Formula & Case & Functional & Remark & Result \\
\hline
Zn–Te bond oxidation in Zn(OH)(H$_{2}$O)$_{2}$-TeH (ZnTe cluster model) by aqueous Br$_{2}$ & 3 further explicit waters, etchant at 1 mol/L, multistep oxidation & r²SCAN-D4/SMD//B3LYP-D4 & this method missed its lab check; no saddle was found, so a constrained structure stands in for it; in ωB97M-V/SMD it lies below a neighboring minimum, so is no barrier from that side; includes the metal's uptake of water; the metal may hold too few waters & Gibbs energy of the second transition state relative to the separated reactants (Br-Br breaks, 25 °C) -94.9 kJ/mol; Gibbs energy of the third transition state relative to the separated reactants (Te-Br forms, 25 °C) -126.5 kJ/mol \\
oxidation of the Si-Si bond in the silicon cluster model SiF$_{3}$-SiH$_{2}$SiH$_{3}$ by H$_{2}$O$_{2}$ in aqueous solution & 3 further explicit waters, etchant at 1 mol/L, multistep oxidation & DLPNO-CCSD(T)/CBS//B3LYP-D4 plus ωB97M-V/SMD solvation & this method missed its lab check; in ωB97M-V/SMD it lies below a neighboring minimum, so is no barrier from that side & Gibbs energy of the second transition state relative to the separated reactants (H transfer, 25 °C) 41.3 kJ/mol \\
the aqueous cleavage of the Ge-O bond of Ge(OGeH3)2(OH)-OGeH3 (a cluster model of GeO2) by HF2⁻ & 3 further explicit waters, etchant at 1 mol/L, associative path & r²SCAN-D4/SMD//B3LYP-D4 & this method missed its lab check; the vibrations don't confirm a saddle & Gibbs energy of the second transition state relative to the separated reactants (H transfer, 25 °C) 7.8 kJ/mol \\
H$_{3}$PO$_{4}$-induced splitting of the Si–N bond in a water-solvated silicon nitride cluster (Si(NHSiH$_{3}$)(NH$_{2}$)$_{2}$-NH$_{2}$) & 3 further explicit waters, etchant at 1 mol/L, associative path & ωB97M-V/C-PCM//B3LYP-D4 & this method missed its lab check; in ωB97M-V/SMD it lies below a neighboring minimum, so is no barrier from that side & Gibbs energy of the second transition state relative to the separated reactants (2 H transfers, 25 °C) -14.7 kJ/mol \\
the aqueous cleavage of the Ti-N bond of Ti(OH)3-NHTi(OH)3 (a cluster model of the oxidised surface of a nitride of Ti) by HCl & 3 further explicit waters, etchant at 1 mol/L, its parts already together, a path on which the metal first binds the new group & r²SCAN-D4/SMD//B3LYP-D4 & this method missed its lab check; no saddle was found, so a constrained structure stands in for it; includes the metal's uptake of water; the metal may hold too few waters; forms with a further bridge, which can be much lower, were left out & Gibbs energy of the second transition state relative to the separated reactants (Ti-N breaks, 25 °C) -35.6 kJ/mol \\
water-induced In–P bond scission in aqueous In(OH)$_{2}$(H$_{2}$O)-PH$_{2}$ (a molecular model of InP) & 6 further explicit waters, in pure water, hydrolysis & r²SCAN-D4/SMD//B3LYP-D4 & this method missed its lab check; in ωB97M-V/SMD it lies below a neighboring minimum, so is no barrier from that side; includes the metal's uptake of water; the metal may hold too few waters & Gibbs energy of the second transition state relative to the separated reactants (In-P breaks, 25 °C) 7.1 kJ/mol \\
breaking of the Si–O bond in the SiO$_{2}$ model compound Si(OSiH$_{3}$)$_{2}$(OH)-OH by the HO$_{2}$⁻ ion (its O–O bond remaining unbroken) under aqueous conditions & 3 further explicit waters, etchant at 1 mol/L, associative path & LC-ωPBE-D3(BJ)/SMD//B3LYP-D4 & this method missed its lab check; in ωB97M-V/SMD it lies below a neighboring minimum, so is no barrier from that side & Gibbs energy of the second transition state relative to the separated reactants (H transfer, 25 °C) 39.9 kJ/mol \\
the aqueous cleavage of the Ge-O bond of Ge(OH)F2-OSiH3 (a cluster model of SiGe's oxide) by H2O2 (keeping its O-O bond) & 3 further explicit waters, etchant at 1 mol/L, associative path & PBE0-D3(BJ)/SMD//B3LYP-D4 & this method missed its lab check; in ωB97M-V/SMD it lies below a neighboring minimum, so is no barrier from that side & Gibbs energy of the second transition state relative to the separated reactants (H transfer, 25 °C) 8.5 kJ/mol \\
attack of HF$_{2}$⁻, accompanied by NH$_{4}$⁺, that cleaves the Si–Ge bond of Si(GeH$_{3}$)$_{2}$(OH)-GeH$_{3}$ (a molecular model of SiGe) in water & 3 further explicit waters, etchant at 1 mol/L, its parts already together, associative path & ωB97M-V/C-PCM//B3LYP-D4 & this method missed its lab check; no saddle was found, so a constrained structure stands in for it & Gibbs energy of the second transition state relative to the separated reactants (Si-Ge breaks, 25 °C) 65.2 kJ/mol \\
cleavage of the Sc–O bond by H$_{2}$O$_{2}$ (O–O bond retained) in water for the Sc(OH)$_{2}$(H$_{2}$O)-OSc(OH)$_{2}$(H$_{2}$O) cluster model of Sc$_{2}$O$_{3}$ & 3 further explicit waters, etchant at 1 mol/L, a path on which the metal first binds the new group & ωB97M-V/C-PCM//B3LYP-D4 & this method missed its lab check; in ωB97M-V/SMD it lies below a neighboring minimum, so is no barrier from that side; includes the metal's uptake of water; the metal may hold too few waters; forms with a further bridge, which can be much lower, were left out & Gibbs energy of the second transition state relative to the separated reactants (H transfer, 25 °C) -112.4 kJ/mol \\
Ge–Ge bond-breaking reaction between water and Ge(GeH$_{3}$)$_{3}$-GeH$_{3}$ (a cluster representing germanium) under aqueous conditions with H$_{3}$PO$_{4}$ as the assisting species & 3 further explicit waters, etchant at 1 mol/L, direct path with no adduct & PBE0-D3(BJ)/SMD//B3LYP-D4 & this method missed its lab check; in ωB97M-V/SMD it lies below a neighboring minimum, so is no barrier from that side & Gibbs energy of the second transition state relative to the separated reactants (H transfer, 25 °C) 156.6 kJ/mol \\
Hf(OH)$_{3}$-OSi(OH)$_{3}$ + HF$_{2}$⁻ reaction in water (Hf–O bond breaking, Hf silicate cluster model) & 3 further explicit waters, etchant at 1 mol/L, a path on which the metal first binds the new group & r²SCAN-D4/SMD//B3LYP-D4 & this method missed its lab check; includes the metal's uptake of water; the metal may hold too few waters; forms with a further bridge, which can be much lower, were left out & Gibbs energy of the second transition state relative to the separated reactants (Hf-F forms, 25 °C) -66.9 kJ/mol \\
Si–O bond cleavage in Si(OH)F$_{2}$-OSiH$_{3}$ (a cluster model of SiO$_{2}$) by OH⁻ in aqueous solution & 4 further explicit waters, etchant at 1 mol/L, associative path & ωB97M-V/C-PCM//B3LYP-D4 & this method missed its lab check; in ωB97M-V/SMD it lies below a neighboring minimum, so is no barrier from that side & Gibbs energy of the second transition state relative to the separated reactants (2 H transfers, 25 °C) 4.5 kJ/mol \\
the aqueous oxidation of the Si-Ge bond of Si(GeH3)2(OH)-GeH3 (a cluster model of SiGe) by H2O2 with HCl & 3 further explicit waters, etchant at 1 mol/L, its parts already together, multistep oxidation & ωB97M-V/SMD//B3LYP-D4 & this method missed its lab check; a structure keeps a stray imaginary mode & Gibbs energy of the second transition state relative to the separated reactants (Si-O forms, Ge-O forms, Si-Ge breaks and O-O breaks, 25 °C) 103.5 kJ/mol \\
Si–N bond cleavage by aqueous H$_{2}$PO$_{4}$⁻ in the silicon nitride cluster model SiH(OH)$_{2}$-NHSiH$_{3}$ & 3 further explicit waters, etchant at 1 mol/L, associative path & PBE0-D3(BJ)/SMD//B3LYP-D4 & this method missed its lab check; no saddle was found, so a constrained structure stands in for it; in ωB97M-V/SMD it lies below a neighboring minimum, so is no barrier from that side & Gibbs energy of the second transition state relative to the separated reactants (Si-N breaks, 25 °C) 0.0 kJ/mol \\
aqueous cleavage of the Ge-Ge bond of Ge(OH)-Ge at a corner of a ten-atom cage cut from germanium and capped with H, as on a (111) face (a cluster model of germanium) by water & 3 further explicit waters, in pure water, associative path & ωB97M-V/C-PCM//B3LYP-D4 & this method missed its lab check; no saddle was found, so a constrained structure stands in for it; in ωB97M-V/SMD it lies below a neighboring minimum, so is no barrier from that side & Gibbs energy of the second transition state relative to the separated reactants (Ge-Ge breaks, 25 °C) 139.9 kJ/mol \\
aqueous Si(OH)$_{3}$-OSi(OSiH$_{3}$)$_{3}$ + HF + H$_{3}$O⁺ reaction (Si–O cleavage, SiO$_{2}$ cluster model) & 3 further explicit waters, etchant at 1 mol/L, its parts already together, associative path & LC-ωPBE-D3(BJ)/SMD//B3LYP-D4 & this method missed its lab check; in ωB97M-V/SMD it lies below a neighboring minimum, so is no barrier from that side & Gibbs energy of the second transition state relative to the separated reactants (H transfer, 25 °C) 34.1 kJ/mol \\
aqueous cleavage of the Sn-O bond of Sn(OH)3-OIn(OH)2(H2O) (a cluster model of an oxide of In, Ga, Zn or Sn, such as IGZO or ITO) by HF with H3O⁺ & 3 further explicit waters, etchant at 1 mol/L, its parts already together, a path on which the metal first binds the new group & ωB97M-V/C-PCM//B3LYP-D4 & this method missed its lab check; in ωB97M-V/SMD it lies below a neighboring minimum, so is no barrier from that side; includes the metal's uptake of water; the metal may hold too few waters; forms with a further bridge, which can be much lower, were left out & Gibbs energy of the second transition state relative to the separated reactants (2 H transfers, 25 °C) -145.5 kJ/mol \\
F⁻-induced Ge–O bond scission of GeH$_{3}$-OH in water & 3 further explicit waters, etchant at 1 mol/L, associative path & r²SCAN-D4/SMD//B3LYP-D4 & this method missed its lab check; no saddle was found, so a constrained structure stands in for it; in ωB97M-V/SMD it lies below a neighboring minimum, so is no barrier from that side; a structure keeps a stray imaginary mode & Gibbs energy of the second transition state relative to the separated reactants (Ge-O breaks and H transfer, 25 °C) 78.0 kJ/mol \\
the aqueous cleavage of the Si-O bond of Si(OSiH3)(OH)2-OH (a cluster model of SiO2) by HF2⁻ with NH4⁺ & 3 further explicit waters, etchant at 1 mol/L, its parts already together, associative path & ωB97M-V/SMD//B3LYP-D4 & this method missed its lab check; the vibrations don't confirm a saddle & Gibbs energy of the second transition state relative to the separated reactants (H transfer, 25 °C) 34.4 kJ/mol \\
cleavage of the Si-N bond in SiF$_{3}$-N(SiH$_{3}$)$_{2}$ (a Si3N4 model cluster) by aqueous F⁻ & no further explicit waters, etchant at 1 mol/L, associative path & ωB97M-V/SMD//B3LYP-D4 & this method missed its lab check; no saddle was found, so a constrained structure stands in for it; in ωB97M-V/SMD it lies below a neighboring minimum, so is no barrier from that side; with so few waters the separated reactants lie too high, so the etchant seems too reactive & Gibbs energy of the second transition state relative to the separated reactants (Si-N breaks, 25 °C) 47.9 kJ/mol \\
HF$_{2}$⁻-mediated Ge–O bond cleavage in Ge(GeH$_{3}$)$_{2}$(OH)–OGeH$_{3}$ in water, a cluster model of germanium's native oxide & 3 further explicit waters, etchant at 1 mol/L, associative path & ωB97M-V/SMD//B3LYP-D4 & this method missed its lab check; no saddle was found, so a constrained structure stands in for it; in ωB97M-V/SMD it lies below a neighboring minimum, so is no barrier from that side & Gibbs energy of the second transition state relative to the separated reactants (Ge-O breaks, 25 °C) 29.1 kJ/mol \\
silicon–chlorine bond cleavage by NH$_{3}$ in aqueous media on a halogen-etched silicon surface modeled as a Si(SiH$_{3}$)$_{3}$–Cl cluster & 3 further explicit waters, etchant at 1 mol/L, associative path & ωB97M-V/SMD//B3LYP-D4 & this method missed its lab check; no saddle was found, so a constrained structure stands in for it & Gibbs energy of the second transition state relative to the separated reactants (Si-Cl breaks, 25 °C) 39.3 kJ/mol \\
aqueous cleavage of the Si-As bond of SiH2(OH)-AsH2 (a cluster model of arsenic-doped silicon) by HF2⁻ with NH4⁺ & 3 further explicit waters, etchant at 1 mol/L, its parts already together, associative path & LC-ωPBE-D3(BJ)/SMD//B3LYP-D4 & this method missed its lab check; in ωB97M-V/SMD it lies below a neighboring minimum, so is no barrier from that side & Gibbs energy of the second transition state relative to the separated reactants (Si-As breaks and H transfer, 25 °C) 41.7 kJ/mol \\